Simulation summary

Calculations on the fcc Cu Σ3(112)[1-10] symmetric tilt GB with N solute (interstitial, 3.19 solute atoms/nm²) with r²SCAN yield a shortest N–Cu interatomic distance of 1.96 angstrom, a Bader charge qB of the N impurity of -1.21 e and a solute-induced expansion normal to the boundary (relative to the clean boundary) of 0.26 angstrom.